First-principles data

| formula | case | method | remark | result |
|---|---|---|---|---|
| Si(001)-(2×1)-H surface in which the nearest equivalent top-layer site not bonded to the reaction site holds one As atom | reaction H* + H* → H2(g) (recombinative desorption) at neighbouring atoms of two dimers in one row (Si-H and Si-H), no H on As, 2.36 nm² cell | transition-state theory on RPBE//r²SCAN+rVV10 | r2SCAN+rVV10 missed its lab check on barriers | log10 of the rate constant in s⁻¹ at 400 °C -1.6; log10 of the rate constant in s⁻¹ at 600 °C 2.0; log10 of the rate constant in s⁻¹ at 800 °C 4.3; log10 of the rate constant in s⁻¹ at 1000 °C 5.8 |
| otherwise H-passivated Si(110) surface | reaction Ge2H5* → GeH* + GeH4(g) (elimination from an adsorbed fragment; the group's GeH3 leaves with one of its own H atoms) at two bonded surface atoms (Si-Ge2H5 and Si-H), 1.25 nm² cell | transition-state theory on HSE06-D3(BJ)//r²SCAN+rVV10 | not checked against measurements; the products lie above the transition state | log10 of the rate constant in s⁻¹ at 400 °C 1.6; log10 of the rate constant in s⁻¹ at 600 °C 4.3; log10 of the rate constant in s⁻¹ at 800 °C 5.9; log10 of the rate constant in s⁻¹ at 1000 °C 7.1 |
| otherwise H-passivated Si(110) surface | reaction Si2H6(g) → SiH3* + SiH3* (dissociative adsorption; SiH3 goes to the Ge atom and SiH3 to the Si atom) at two bonded surface atoms (bare Si and bare Ge), 1.25 nm² cell | transition-state theory on rev-vdW-DF2//r²SCAN+rVV10 | r2SCAN+rVV10 missed its lab check on barriers | common logarithm of the rate constant in s⁻¹ for the adsorbed reactant to cross the barrier at 800 °C 9.4; common logarithm of the rate constant in s⁻¹ for the adsorbed reactant to cross the barrier at 1000 °C 9.8 |
| otherwise clean Ge (001)-2×1 surface with −1.5% in-plane lattice strain | reaction H* + H* → H2(g) (recombinative desorption) at the two atoms of one dimer (Ge-H and Ge-H), 2.48 nm² cell | transition-state theory on r²SCAN+rVV10 | this method missed its lab check on barriers; a higher saddle may lie on the way; other bonds change too; the surface rearranged as it relaxed | log10 of the rate constant in s⁻¹ at 300 °C -3.0; log10 of the rate constant in s⁻¹ at 400 °C -0.6; log10 of the rate constant in s⁻¹ at 500 °C 1.3 |
| AlN(10$\bar{1}$0) with adsorbed NH$_2$ (one per top Al) and H (one per top N) | reaction N-H* + SiMe3(NMe2) → N-SiMe3* + HNMe2 (first ligand exchange), 0.93 nm² cell | transition-state theory on rev-vdW-DF2//r²SCAN+rVV10 | r2SCAN+rVV10 missed its lab check on barriers | common logarithm of the rate constant in s⁻¹ for the adsorbed reactant to cross the barrier at 100 °C -10.5; common logarithm of the rate constant in s⁻¹ for the adsorbed reactant to cross the barrier at 200 °C -5.6; common logarithm of the rate constant in s⁻¹ for the adsorbed reactant to cross the barrier at 300 °C -2.4; common logarithm of the rate constant in s⁻¹ for the adsorbed reactant to cross the barrier at 400 °C -0.1 |
| α-cristobalite SiO$_2$(101) surface with 4.9 single silanols/nm² | etch step (*O)3Si(OH) + H2O(g) + NH3(g) → (*O)2Si(OH)2 + *OH + NH3(g) (H2O breaking the Si-O back bond, with NH3 as the proton's relay), 1.63 nm² cell | transition-state theory on r²SCAN+rVV10 | this method missed its lab check on barriers; the products lie above the transition state | log10 of the rate constant in s⁻¹ for passage from the adsorbed state through the TS at 25 °C -5.1; log10 of the rate constant in s⁻¹ for passage from the adsorbed state through the TS at 250 °C 1.9; log10 of the rate constant in s⁻¹ for passage from the adsorbed state through the TS at 600 °C 5.5 |
| otherwise hydrogen-covered 4H-SiC(000$\bar{1}$) | reaction C2H5* → H* + C2H4(g) (β-hydride elimination; the group's β H atom goes to the C atom that bore the alkyl) at two neighbouring top atoms (C-C2H5 and C-H), 0.98 nm² cell | transition-state theory on HSE06-D3(BJ)//r²SCAN+rVV10 | not checked against measurements; a lower path may exist | log10 of the rate constant in s⁻¹ at 1100 °C 0.1; log10 of the rate constant in s⁻¹ at 1350 °C 2.4; log10 of the rate constant in s⁻¹ at 1600 °C 4.1 |
| Cu(100) with 1.0 Cl/nm² on the terrace | etch step *CuCl + *Cl → CuCl2(g) (the Cu is an adatom, and takes Cl from the terrace), 1.01 nm² cell | transition-state theory on r²SCAN+rVV10 | not checked against measurements; a higher saddle may lie on the way; the products lie above the transition state | log10 of the rate constant for crossing the barrier (in s⁻¹) at 25 °C 9.6; log10 of the rate constant for crossing the barrier (in s⁻¹) at 250 °C 11.0; log10 of the rate constant for crossing the barrier (in s⁻¹) at 600 °C 11.7 |
| hydroxyl-terminated α-Al$_2$O$_3$(0001), 15.3 bridging OH per nm² | reaction O-H* + O-GaMe2* → (O)2GaMe* + CH4 (later ligand exchange; following O-H* + GaMe3 → O-GaMe2* + CH4; the grafted Ga is bonded to one O and one OH of the surface), 1.37 nm² cell | transition-state theory on HSE06-D3(BJ)//r²SCAN+rVV10 | r2SCAN+rVV10 missed its lab check on barriers | log10 of the rate constant in s⁻¹ at 100 °C -3.7; log10 of the rate constant in s⁻¹ at 200 °C -0.1; log10 of the rate constant in s⁻¹ at 300 °C 2.2; log10 of the rate constant in s⁻¹ at 400 °C 3.9 |
| amorphous InGaZnO$_4$ with 6.9 OH/nm² | reaction O-H* + O-MoF5* → (O)2MoF4* + HF (later ligand exchange; following O-H* + MoF6 → O-MoF5* + HF; the grafted Mo is bonded to one O and one OH of the surface), 1.16 nm² cell | transition-state theory on r²SCAN+rVV10 | this method missed its lab check on barriers; one patch of a glass that a learned potential made | log10 of the rate constant in s⁻¹ at 100 °C 1.3; log10 of the rate constant in s⁻¹ at 200 °C 3.8; log10 of the rate constant in s⁻¹ at 300 °C 5.5; log10 of the rate constant in s⁻¹ at 400 °C 6.6 |
| otherwise adsorbate-free GaN(10$\bar{1}$0) surface | reaction CH3* + H* → CH4(g) (recombinative desorption) at two top atoms that surface each other across a trough (Ga-CH3 and N-H), 1.32 nm² cell | transition-state theory on r²SCAN+rVV10 | this method missed its lab check on barriers | log10 of the rate constant in s⁻¹ at 700 °C 5.8; log10 of the rate constant in s⁻¹ at 900 °C 7.1; log10 of the rate constant in s⁻¹ at 1100 °C 8.0 |
| W(110) with 3.5 F/nm² on the terrace | etch step *WOF3 + *F → WOF4(g) (the W is an adatom, and takes F from the terrace), 1.13 nm² cell | transition-state theory on RPBE//r²SCAN+rVV10 | not checked against measurements; a higher saddle may lie on the way; the products lie above the transition state | log10 of the rate constant for crossing the barrier (in s⁻¹) at 25 °C -4.9; log10 of the rate constant for crossing the barrier (in s⁻¹) at 250 °C 2.5; log10 of the rate constant for crossing the barrier (in s⁻¹) at 600 °C 6.5 |
| bare rutile TiO2(110) | etch step *OH + *OH → *O + H2O(g) (H2O forming from OH and a neighbouring OH; once the site has reacted with 2 HF), 1.15 nm² cell | transition-state theory on r²SCAN+rVV10 | not checked against measurements; sensitive to the slab's thickness; the initial surface may have a lower form; the products lie above the transition state | log10 of the rate constant for crossing the barrier (in s⁻¹) at 25 °C -8.9; log10 of the rate constant for crossing the barrier (in s⁻¹) at 250 °C 0.5; log10 of the rate constant for crossing the barrier (in s⁻¹) at 600 °C 5.5 |